| Formula | Method | Remark | Result |
|---|---|---|---|
| one Au adatom at the triangular-microfaceted B step of the Rh(111) surface | RPBE | the same calculation in r2SCAN+rVV10 missed its lab check on barriers | hopping activation energy on the upper side of the step, on the terrace 0.113 eV; Ea for hopping along the step foot 0.426 eV; barrier for adatom descent by rolling over the step edge, from the upper-edge site 0.311 eV; ES barrier for descent by hopping, E_saddle(step) − E_saddle(terrace) 0.147 eV; exchange barrier for interlayer transport down the step, measured from the upper-edge site 0.781 eV; ESB for descent by exchange (descent transition state relative to terrace transition state) 0.618 eV |
| a single Cu adatom at an A step (with a square microfacet) of Os(0001) | RPBE | the same calculation in r2SCAN+rVV10 missed its lab check on barriers | hopping activation energy on the upper side of the step, on the terrace 0.128 eV; Ea for hopping along the step foot 0.559 eV; barrier for adatom descent by rolling over the step edge, from the upper-edge site 0.186 eV; ES barrier for descent by hopping, E_saddle(step) − E_saddle(terrace) -0.013 eV |
| one Cu adatom at the triangular-microfaceted B step of the Zr(0001) surface | r2SCAN+rVV10 | this method missed its lab check on barriers; the slab's magnetism may be an artefact | hopping activation energy on the upper side of the step, on the terrace 0.087 eV; Ea for hopping along the step foot 0.298 eV; barrier for adatom descent by rolling over the step edge, from the upper-edge site 0.818 eV; ES barrier for descent by hopping, E_saddle(step) − E_saddle(terrace) 0.703 eV; exchange barrier for interlayer transport down the step, measured from the upper-edge site 0.303 eV; ESB for descent by exchange (descent transition state relative to terrace transition state) 0.188 eV |
| a single Cu adatom at a B step (with a triangular microfacet) of Re(0001) | PBEsol | the same calculation in r2SCAN+rVV10 missed its lab check on barriers | hopping activation energy on the upper side of the step, on the terrace 0.173 eV; Ea for hopping along the step foot 0.448 eV; barrier for adatom descent by rolling over the step edge, from the upper-edge site 0.353 eV; ES barrier for descent by hopping, E_saddle(step) − E_saddle(terrace) 0.262 eV |
| isolated Ta adatom at a close-packed step edge of Ni(100) | r2SCAN+rVV10 | this method missed its lab check on barriers; the adatom is metastable, as it's lower once it enters or rearranges the surface | hopping activation energy on the upper side of the step, on the terrace 1.032 eV; Ea for hopping along the step foot 0.505 eV; barrier for adatom descent by rolling over the step edge, from the upper-edge site 1.991 eV; ES barrier for descent by hopping, E_saddle(step) − E_saddle(terrace) 1.305 eV; exchange barrier for interlayer transport down the step, measured from the upper-edge site 0.553 eV; ESB for descent by exchange (descent transition state relative to terrace transition state) -0.132 eV |
| isolated Ti adatom at the A step of stepped Ir(111) (square microfacet) | RPBE | the same calculation in r2SCAN+rVV10 missed its lab check on barriers | hopping activation energy on the upper side of the step, on the terrace 0.393 eV; Ea for hopping along the step foot 0.690 eV; barrier for adatom descent by rolling over the step edge, from the upper-edge site 0.693 eV; ES barrier for descent by hopping, E_saddle(step) − E_saddle(terrace) 0.437 eV; exchange barrier for interlayer transport down the step, measured from the upper-edge site 0.762 eV; ESB for descent by exchange (descent transition state relative to terrace transition state) 0.506 eV |
| isolated Rh adatom at the A step of stepped Ag(111) (square microfacet) | RPBE | the same calculation in r2SCAN+rVV10 missed its lab check on barriers; the adatom is metastable, as it's lower once it enters or rearranges the surface | hopping activation energy on the upper side of the step, on the terrace 0.098 eV; Ea for hopping along the step foot 0.513 eV; barrier for adatom descent by rolling over the step edge, from the upper-edge site 0.699 eV; ES barrier for descent by hopping, E_saddle(step) − E_saddle(terrace) 0.532 eV; exchange barrier for interlayer transport down the step, measured from the upper-edge site 0.080 eV; ESB for descent by exchange (descent transition state relative to terrace transition state) -0.087 eV |
| one Pt adatom at the triangular-microfaceted B step of the Pd(111) surface | r2SCAN+rVV10 | this method missed its lab check on barriers; the adatom is metastable, as it's lower once it enters or rearranges the surface; the slab's magnetism may be an artefact | hopping activation energy on the upper side of the step, on the terrace 0.170 eV; Ea for hopping along the step foot 0.654 eV; barrier for adatom descent by rolling over the step edge, from the upper-edge site 0.733 eV; ES barrier for descent by hopping, E_saddle(step) − E_saddle(terrace) 0.582 eV; exchange barrier for interlayer transport down the step, measured from the upper-edge site 0.154 eV; ESB for descent by exchange (descent transition state relative to terrace transition state) 0.003 eV |